Q: What does HSE06 on r2SCAN+rVV10 geometries give for a free-standing (001) slab of tetragonal (P42/nmc) ZrO₂ with 6 cation layers (top and bottom surfaces each with 3 H₂O added per 26 Å², Miller indices of the 3.6 × 3.6 × 5.2 Å cell) (remark: not checked against measurements; the film left that phase as it relaxed, and what it became depends on the search; some molecules are loosely bound and turn easily; sensitive to the arrangement of H)?
A: The magnitude of the vacuum-level step across the film is 0.19 eV.

Q: What does HSE06 on r2SCAN+rVV10 geometries give for a substrate-free HfO₂ film with a thickness of 6 cation layers, cut parallel to the (100) plane of the polar Pca21 crystal (polar along c, each face carrying 2 HF per 25 Å² surface cell) (remark: not checked against measurements; sensitive to the arrangement of H)?
A: The magnitude of the vacuum-level step across the film is 0.00 eV and the change in ionization potential relative to the bare film (from the bulk VBM, averaged over both surfaces) is -0.39 eV.

Task: estimate the LDA on r2SCAN+rVV10 geometries result for a free-standing (110) slab of tetragonal (P42/nmc) Hf₀.₅Zr₀.₅O₂ with 6 cation layers (indexing cell 3.6 × 3.6 × 5.2 Å, alternate-plane Hf/Zr order, substitution per face: 1 NH for O per 26 Å²) (remark: not checked against measurements; it may have no barrier to the lower form; sensitive to the arrangement of H; only metastable).
Answer: magnitude of the vacuum-level step across the film 0.01 eV

Task: estimate the r2SCAN+rVV10 result for a substrate-free (100) film of beta-Ga₂O₃ (C2/m) made up of 6 cationic layers (Miller indices referred to a 12.2 × 3.0 × 5.8 Å cell, 2×1 surface cell, 2 HCl adsorbed per 35 Å² cell on each surface) (remark: not checked against measurements; sensitive to the arrangement of H).
Answer: magnitude of the vacuum-level step across the film 0.00 eV and change in ionization potential relative to the bare film (from the bulk VBM, averaged over both surfaces) 0.58 eV

Task: estimate the r2SCAN+rVV10 result for an unsupported (0001) slab of corundum-type α-Al₂O₃ (space group R-3c) containing 8 cation layers (top and bottom surfaces each with 3 H₂O added per 20 Å², Miller indices of the 4.8 × 4.8 × 13.0 Å cell) (remark: not checked against measurements; sensitive to the arrangement of H).
Answer: magnitude of the vacuum-level step across the film 0.01 eV and change in ionization potential relative to the bare film (from the bulk VBM, averaged over both surfaces) -1.06 eV

Q: What does r2SCAN+rVV10 give for a substrate-free film of 8 cation planes cut parallel to (100) from a halite-type MgO crystal (Fm-3m) ((2×2) cell, 2 NH₃(ads)/35 Å² on each side) (remark: not checked against measurements; sensitive to the arrangement of H)?
A: The magnitude of the vacuum-level step across the film is 0.00 eV and the change in ionization potential relative to the bare film (from the bulk VBM, averaged over both surfaces) is -1.91 eV.

Task: estimate the LDA on r2SCAN+rVV10 geometries result for a free-standing (110) film of 4 cation layers cut from rutile (P42/mnm) TiO2 (2×1 cell, with 2 × (O replaced by NH) on each face per 38 Å² cell) (remark: not checked against measurements; sensitive to the arrangement of H).
Answer: magnitude of the vacuum-level step across the film 0.00 eV